| Formula | Case | Functional | Remark | Result |
|---|---|---|---|---|
| amorphous Ga-Zn-O with Ga:Zn = 5:1 | O atom (bonded to 2 Ga and 1 Zn; 2.77 Å from the defect) at an O vacancy holding one H (charge +1; as H on metal; the missing O was bonded to 2 Ga and 1 Zn; nearest metals Ga at 1.7 Å, Zn at 2.0 Å, Ga at 2.5 Å, Ga at 2.8 Å and Ga at 3.2 Å) | LAK on r²SCAN geometries | such values missed their lab check; a learned potential made the glass | ¹⁷O quadrupole coupling C_Q (eQV_zz/h) 5.28 MHz |
| amorphous In-Zn oxide (In:Zn = 1:2) | O atom (bonded to 2 In and 2 Zn; 3.89 Å from the defect) at interstitial H (charge -1; as a hydroxyl; nearest metals In at 2.5 Å, In at 2.6 Å, In at 2.8 Å, In at 2.9 Å and In at 3.3 Å) | HSE06 on r²SCAN geometries | such values missed their lab check; a learned potential made the glass; metals trap two of the electrons, and in HSE06 such forms are almost never as stable as charge +1; includes a lasting rearrangement of the glass; the sign means little, as η is near 1 | ¹⁷O quadrupole coupling C_Q (eQV_zz/h) -1.24 MHz |
| amorphous In-Ga oxide (In:Ga = 2:1) | O atom (bonded to 1 In and 2 Ga at 1.83 to 2.15 Å) (the lower in coupling of 2 such), defect-free, quenched sample 7 | HSE06 on r²SCAN geometries | such values missed their lab check; a learned potential made the glass | ¹⁷O quadrupole coupling C_Q (eQV_zz/h) -3.68 MHz |
| amorphous Ga-Zn-O with Ga:Zn = 2:1 | O atom (bonded to 2 Ga and 1 Zn at 1.84 to 1.97 Å) (the lower in coupling of 2 such), pristine structure from quench run 6 | r²SCAN | such values missed their lab check; a learned potential made the glass | ¹⁷O quadrupole coupling C_Q (eQV_zz/h) 5.11 MHz; η (EFG) 0.34 |
| amorphous In-Ga-O with In:Ga = 1:2 | O atom (bonded to 2 In and 1 Ga at 1.84 to 2.18 Å), pristine structure from quench run 8 | r²SCAN | such values missed their lab check; a learned potential made the glass | ¹⁷O quadrupole coupling C_Q (eQV_zz/h) 5.84 MHz; η (EFG) 0.20 |
| amorphous In-Zn-O with In:Zn = 1:5 | O atom (of a hydroxyl; neighbours Zn at 2.04 Å (which has 4 O), Zn at 2.06 Å (4 O), In at 2.47 Å (6 O); H at 0.989 Å; 0.99 Å from the defect) at interstitial H (charge +1; as a hydroxyl; nearest metals Zn at 2.4 Å, Zn at 2.4 Å, Zn at 2.5 Å, In at 2.7 Å and Zn at 2.7 Å) | LAK on r²SCAN geometries | such values missed their lab check; a learned potential made the glass | ¹⁷O quadrupole coupling C_Q (eQV_zz/h) -4.46 MHz; η (EFG) 0.44 |
| amorphous In-Zn-O with In:Zn = 5:1 | O atom (bonded to 2 In and 3 Zn at 1.97 to 2.61 Å), pristine structure from quench run 5 | HSE06 on r²SCAN geometries | such values missed their lab check; a learned potential made the glass | ¹⁷O quadrupole coupling C_Q (eQV_zz/h) 1.31 MHz |
| amorphous form of Ga2O3 | O atom (bonded to 3 Ga; 3.64 Å from the defect) at interstitial H (charge -1; as H on metal; nearest metals Ga at 1.5 Å, Ga at 2.4 Å, Ga at 3.1 Å, Ga at 3.2 Å and Ga at 3.3 Å) | r²SCAN | such values missed their lab check; a learned potential made the glass; usually not the lowest form at this charge; the sign means little, as η is near 1 | ¹⁷O quadrupole coupling C_Q (eQV_zz/h) -4.75 MHz; η (EFG) 0.91 |
| amorphous In-Ga oxide (In:Ga = 1:1) | O atom (bonded to 2 In and 1 Ga; 2.44 Å from the defect) at interstitial H (charge -1; as a hydroxyl; nearest metals In at 2.5 Å, In at 2.5 Å, In at 2.6 Å, In at 2.8 Å and Ga at 3.0 Å) | r²SCAN | such values missed their lab check; a learned potential made the glass; metals trap two of the electrons, and in HSE06 such forms are almost never as stable as charge +1; includes a lasting rearrangement of the glass | ¹⁷O quadrupole coupling C_Q (eQV_zz/h) 4.28 MHz; η (EFG) 0.78 |
| amorphous In-Ga-O with In:Ga = 3:1 | O atom (bonded to 2 Ga at 1.81 to 1.85 Å), pristine structure from quench run 6 | HSE06 on r²SCAN geometries | such values missed their lab check; a learned potential made the glass | ¹⁷O quadrupole coupling C_Q (eQV_zz/h) -4.25 MHz |
| amorphous In-Ga-Zn-O (In:Ga:Zn = 10:1:1) | O atom (bonded to 4 In; 2.99 Å from the defect) at interstitial H (charge -1; as a hydroxyl; nearest metals In at 2.6 Å, In at 2.6 Å, In at 2.8 Å, In at 2.9 Å and Zn at 2.9 Å) | LAK on r²SCAN geometries | such values missed their lab check; a learned potential made the glass; metals trap two of the electrons, and in HSE06 such forms are almost never as stable as charge +1; includes a lasting rearrangement of the glass | ¹⁷O quadrupole coupling C_Q (eQV_zz/h) 1.54 MHz |
| amorphous Ga-Zn-O with Ga:Zn = 1:2 | O atom (bonded to 2 Ga and 1 Zn; 3.34 Å from the defect) at interstitial H (charge -1; as a hydroxyl; nearest metals Ga at 2.5 Å, Zn at 2.6 Å, Ga at 2.7 Å, Zn at 2.7 Å and Zn at 2.7 Å) | HSE06 on r²SCAN geometries | such values missed their lab check; a learned potential made the glass; metals trap two of the electrons, and in HSE06 such forms are almost never as stable as charge +1; the sign means little, as η is near 1 | ¹⁷O quadrupole coupling C_Q (eQV_zz/h) 5.07 MHz |